Simulation summary

ilmenite-type lithium niobate in R-3; r²SCAN+D3(BJ)-ATM; calculated widest band gap in the vicinity of the Fermi level: 4.429 eV; calculated energy of the lowest unoccupied state relative to the highest occupied state: 4.429 eV [measured: LiNbO3 (R3c): optical gap 3.8 eV (optical absorption)]
intermetallic Nb3Mn2Ru in P4/mmm, niobium-site tungsten (WNb) (next to 8 Mn and 6 Nb), 1 in 12; DFT-r2SCAN; lattice constant a: 3.075 angstrom; cell parameter along the c axis: 9.285 angstrom; doped-site bond distance d_avg, averaged over the 14 nearest neighbours: 2.810 angstrom; change in cell volume per atom: -0.668 %
intermetallic ScAuSn in P63mc, (10-10) facet, 7.8 Å film; DFT-HSE06 (remark: doubtful: it includes the strain energy of another functional's geometry); surface energy γ: 1.40 J/m^2
intermetallic Ti3Nb2Al2 in R-3m, (10-11) facet, 7.6 Å film; DFT-HSE06; average DOS within approximately ±0.2 eV of the Fermi level: 0.838 states/eV per atom
ScInS2 in P63/mmc; DFT-r2SCAN; formation energy: -1.54 eV/atom
cesium lithium iridium bromide Cs2LiIrBr6 in P-3m1, (11-20) facet, 14.9 Å film; DFT-HSE06; surface energy γ: 0.14 J/m^2
Ge2STe in Pmc21, Al substituting for Ge (next to 1 S), 1 in 16; r²SCAN+rVV10; ΔE_sub: -0.28 eV
YAlO3 in Pmc21; r²SCAN+D3(BJ)-ATM; formation energy: -3.61 eV/atom [measured: YAlO3 (perovskite, Pnma): formation enthalpy -3.7589 eV/atom (298 K)]
RuRh3Al4 in Pmmm, neutral Rh vacancy (site 2 of 2), 32-atom cell; DFT-r2SCAN; avg. 1NN radial relaxation around the defect (+ outward, − inward): -0.057 angstrom; largest host-atom relaxation distance: 0.062 angstrom
intermetallic PdNiAuIn in Pmmm; MS1; average DOS within approximately ±0.4 eV of the Fermi level: 0.489 states/eV per atom
BaPd2Al in Pmmn, (100) surface, 8.6 Å film; DFT-PBEsol; surface energy γ: 1.00 J/m^2
intermetallic TaAu4 in I4/mmm; DFT-PBEsol; lowest zone-center optical phonon frequency (negative if imaginary): 49.99 cm-1
ordered Mg0.375Cd0.625S in R3m, neutral vacancy on the magnesium sublattice (VMg) (site 2 of 3), 48-atom cell, from the pure elements; DFT-PBEsol; ΔE_f: 5.94 eV
aluminum phosphide AlP3 in R-3m; r²SCAN+rVV10; formation energy: -0.25 eV/atom
Ge5Si2C in Cmm2, carbon-site nitrogen (NC), 1 in 4; DFT-PBEsol; ΔE_sub: -0.37 eV
VPdS2 in P-6m2, (11-20) surface, 6.1 Å film; DFT-r2SCAN; nearest-neighbor distance averaged over all atoms: 2.260 angstrom; film thickness measured between the outermost atomic centers: 4.883 angstrom; min. internuclear distance: 2.216 angstrom
rhodium boride Rh2B, thin film exposing the (001) face, about 8 Å thick; vdW-DF3-opt2; average DOS within approximately ±0.2 eV of the Fermi level: 1.046 states/eV per atom
intermetallic CaScSn6 in P4/mmm, scandium-site tantalum (TaSc), 1 in 4; optB88-vdW; average DOS within approximately ±0.4 eV of the Fermi level: 0.501 states/eV per atom
cadmium silicon phosphide in I-42d; DFT-HSE06; conduction-band effective mass: 0.33 m_0
Mg5Bi, (10-10) film, about 8 Å thick ({11-20} on the underlying hexagonal axes), with In for the outermost Mg; DFT (LDA); vacuum work function: 4.03 eV
Zr3W3N4 in C2; MACE-MPA-0 (machine-learned potential) (remark: without LO-TO splitting); maximum zone-center phonon frequency (no LO-TO splitting): 471 cm-1
HInO2 in P213, indium-site lead (PbIn), 1 in 8; PET-OMat-S (machine-learned potential); ΔE_sub: 2.01 eV
MnS in I-4m2, Cl substituting for S, 1 in 16; DFT-HSE06 (remark: doubtful); net spin magnetization integrated over the cell: 0.497 Bohr magnetons; largest single-site spin moment (m_max): 4.353 Bohr magnetons
Ca4Mg in I4/m, neutral Mg vacancy, 25-atom cell, Ca-rich; SG4 (remark: doubtful: it includes the strain energy of another functional's geometry); ΔE_f: 0.65 eV
aluminum niobate in I41md; SevenNet-0 (machine-learned potential); V/N: 10.7 Å³ per atom
Zr2BrCl3I4 in P1; HSE06+D3; mass density: 3.863 g cm⁻³; nearest-neighbor distance averaged over all atoms: 2.557 angstrom; lattice constant a: 7.055 angstrom; cell parameter along the b axis: 7.784 angstrom; cell parameter along the c axis: 7.797 angstrom; ⟨d_NN⟩ for Br: 2.475 angstrom
scandium copper silicide ScCu2Si2 in I4/mmm, scandium-site titanium (TiSc), 1 in 5; DFT (LDA); average DOS within approximately ±0.4 eV of the Fermi level: 0.268 states/eV per atom
YTaN2O in Pmc21, (010) facet, 6.1 Å film; SevenNet-0 (machine-learned potential); surface energy γ: 0.60 J/m^2
Ba5TaN4F2 in Cm, S substituting for N (4-fold site), 1 in 12; DFT-HSE06 (remark: doubtful: the cell isn't fully relaxed); average DOS within approximately ±0.4 eV of the Fermi level: 0.180 states/eV per atom
ordered Hf0.6Zr0.4Se2, two-dimensional structure; HSEsol; calculated widest band gap in the vicinity of the Fermi level: 1.017 eV; calculated energy of the lowest unoccupied state relative to the highest occupied state: 1.017 eV
Sr2TiSnO6 in Fm-3m; rigid-ion Morse (force field) (remark: doubtful: the cell and its end members may not have kept one structure); mixing enthalpy with respect to Pm-3m SrTiO3 and Pm-3m SrSnO3: -2.790 meV per atom
intermetallic Au5Ag2 in P-1, neutral gold antisite on the silver site (AuAg), 28-atom cell; DFT-PBEsol; average DOS within approximately ±0.4 eV of the Fermi level: 0.284 states/eV per atom